DFT results

## amorphous In-Zn oxide (In:Zn = 1:3), Zn atom (bonded to 4 O at 1.93 to 2.05 Å), defect-free, quenched sample 4
r2SCAN with semicore states results
remark: such values missed their lab check; a learned potential made the glass
⁶⁷Zn quadrupolar coupling constant C_Q: -19.0 MHz

## amorphous 1:2:1 indium-gallium-zinc oxide, Zn atom (bonded to 4 O; 3.98 Å from the defect) at an O vacancy (charge +2; the missing O was bonded to 3 Ga; nearest metals Ga at 2.5 Å, Ga at 2.6 Å, Ga at 2.8 Å, Zn at 3.5 Å and Ga at 3.6 Å)
LAK on r2SCAN geometries results
remark: such values missed their lab check; a learned potential made the glass; includes a lasting rearrangement of the glass
⁶⁷Zn quadrupolar coupling constant C_Q: -17.7 MHz

## amorphous InGaZnO4, Zn atom (with a share of the trapped electrons; neighbours O at 1.94, 2.00 and 2.20 Å; nearest metal In at 2.67 Å; 1.86 Å from the defect) at an O vacancy (charge 0; the missing O was bonded to 2 In, 1 Ga and 1 Zn; nearest metals In at 1.8 Å, Zn at 1.9 Å, Ga at 2.2 Å, In at 2.7 Å and Zn at 3.2 Å)
DFT (r2SCAN) results
remark: such values missed their lab check; a learned potential made the glass
⁶⁷Zn quadrupolar coupling constant C_Q: 18.7 MHz
quadrupole asymmetry parameter η: 0.86

## amorphous In-Zn mixed oxide with a molar In-to-Zn ratio of 1:5, Zn atom (with a share of the trapped electrons; neighbours O at 1.93, 2.01 and 2.13 Å; nearest metal Zn at 2.66 Å; 1.6 Å from the defect) at an O vacancy (charge 0; the missing O was bonded to 1 In and 3 Zn; nearest metals Zn at 1.6 Å, Zn at 1.7 Å, In at 2.2 Å, Zn at 2.6 Å and Zn at 3.1 Å)
DFT (r2SCAN) results
remark: such values missed their lab check; a learned potential made the glass
⁶⁷Zn quadrupolar coupling constant C_Q: -17.0 MHz
quadrupole asymmetry parameter η: 0.62

## amorphous 2:3:1 indium-gallium-zinc oxide, Zn atom (bonded to 4 O; 3.61 Å from the defect) at an O vacancy (charge 0; the missing O was bonded to 1 In and 2 Ga; nearest metals In at 1.4 Å, Ga at 2.0 Å, Ga at 2.5 Å, Zn at 3.5 Å and Ga at 3.5 Å)
DFT (r2SCAN) results
remark: such values missed their lab check; a learned potential made the glass
⁶⁷Zn quadrupolar coupling constant C_Q: -22.9 MHz
quadrupole asymmetry parameter η: 0.44

## amorphous 1:3:6 indium-gallium-zinc oxide, Zn atom (bonded to 4 O; 3.84 Å from the defect) (the higher in coupling of 2 such) at an O vacancy holding one H (charge -1; as H on metal; the missing O was bonded to 2 Ga and 1 Zn; nearest metals Ga at 1.8 Å, Zn at 2.0 Å, Ga at 2.4 Å, Zn at 2.5 Å and Zn at 3.1 Å)
LAK on r2SCAN geometries results
remark: such values missed their lab check; a learned potential made the glass; it may ionize in a larger cell; metals trap two of the electrons, and in HSE06 such forms are almost never as stable as charge +1; the sign means little, as η is near 1
⁶⁷Zn quadrupolar coupling constant C_Q: 18.5 MHz

## amorphous Ga-Zn oxide (Ga:Zn = 2:1), Zn atom (bonded to 3 O; 2.58 Å from the defect) at interstitial H (charge -1; as a hydroxyl; nearest metals Zn at 2.6 Å, Zn at 2.6 Å, Zn at 2.6 Å, Zn at 2.7 Å and Zn at 2.7 Å)
HSE06 on r2SCAN geometries results
remark: such values missed their lab check; a learned potential made the glass; metals trap two of the electrons, and in HSE06 such forms are almost never as stable as charge +1; includes a lasting rearrangement of the glass
⁶⁷Zn quadrupolar coupling constant C_Q: -22.9 MHz

## amorphous In-Ga-Zn oxide (In:Ga:Zn = 5:1:6), Zn atom (bonded to 4 O at 1.96 to 2.02 Å), defect-free, quenched sample 2
HSE06 on r2SCAN geometries results
remark: such values missed their lab check; a learned potential made the glass; the sign means little, as η is near 1
⁶⁷Zn quadrupolar coupling constant C_Q: 18.3 MHz

## amorphous 3:1:2 indium-gallium-zinc oxide, Zn atom (bonded to 4 O at 1.94 to 1.99 Å), quenched structure 3, no defects
LAK on r2SCAN geometries results
remark: such values missed their lab check; a learned potential made the glass
⁶⁷Zn quadrupolar coupling constant C_Q: -8.3 MHz

## amorphous 1:1:2 indium-gallium-zinc oxide, Zn atom (bonded to 4 O at 1.97 to 2.08 Å), quenched structure 4, no defects
DFT (r2SCAN) results
remark: such values missed their lab check; a learned potential made the glass
⁶⁷Zn quadrupolar coupling constant C_Q: -18.3 MHz
quadrupole asymmetry parameter η: 0.66

## amorphous 4:2:3 indium-gallium-zinc oxide, Zn atom (bonded to 4 O; 1.82 Å from the defect) at an O vacancy (charge 0; the missing O was bonded to 3 In and 1 Zn; nearest metals In at 1.8 Å, Zn at 1.8 Å, In at 2.5 Å, In at 3.1 Å and Zn at 3.6 Å)
HSE06 on r2SCAN geometries results
remark: such values missed their lab check; a learned potential made the glass
⁶⁷Zn quadrupolar coupling constant C_Q: 15.7 MHz

## amorphous In-Ga-Zn oxide (In:Ga:Zn = 1:1:4), Zn atom (bonded to 3 O; to 4 O without the defect; 3.81 Å from the defect) at an O vacancy holding one H (charge +1; as H on metal; the missing O was bonded to 1 In and 2 Zn; nearest metals Zn at 1.8 Å, In at 2.0 Å, Zn at 3.0 Å, Zn at 3.1 Å and Ga at 3.1 Å)
DFT (r2SCAN) results
remark: such values missed their lab check; a learned potential made the glass
⁶⁷Zn quadrupolar coupling constant C_Q: 53.7 MHz
quadrupole asymmetry parameter η: 0.40

## amorphous In-Zn oxide (In:Zn = 1:2), Zn atom (bonded to 4 O; 3.12 Å from the defect) at interstitial H (charge +1; as a hydroxyl; nearest metals Zn at 2.5 Å, In at 2.5 Å, In at 2.7 Å, In at 2.7 Å and In at 2.8 Å)
HSE06 on r2SCAN geometries results
remark: such values missed their lab check; a learned potential made the glass
⁶⁷Zn quadrupolar coupling constant C_Q: 21.9 MHz

## amorphous Ga-Zn mixed oxide with a molar Ga-to-Zn ratio of 1:2, Zn atom (bonded to 4 O at 1.88 to 2.04 Å), quenched structure 2, no defects
r2SCAN with semicore states results
remark: such values missed their lab check; a learned potential made the glass
⁶⁷Zn quadrupolar coupling constant C_Q: 32.1 MHz

## amorphous In-Zn mixed oxide with a molar In-to-Zn ratio of 1:1, Zn atom (bonded to 4 O; 2.89 Å from the defect) at interstitial H (charge +1; as a hydroxyl; nearest metals In at 2.5 Å, In at 2.7 Å, In at 2.7 Å, Zn at 2.8 Å and Zn at 2.9 Å)
HSE06 on r2SCAN geometries results
remark: such values missed their lab check; a learned potential made the glass; includes a lasting rearrangement of the glass
⁶⁷Zn quadrupolar coupling constant C_Q: -9.7 MHz

## amorphous 2:1:2 indium-gallium-zinc oxide, Zn atom (bonded to 4 O; 3.71 Å from the defect) at an O vacancy holding two H (charge +2; as one H on metal and a hydroxyl; the missing O was bonded to 3 In and 1 Ga; nearest metals Ga at 1.8 Å, In at 2.3 Å, In at 2.5 Å, In at 2.5 Å and Ga at 3.6 Å)
HSE06 on r2SCAN geometries results
remark: such values missed their lab check; a learned potential made the glass; the sign means little, as η is near 1
⁶⁷Zn quadrupolar coupling constant C_Q: -25.1 MHz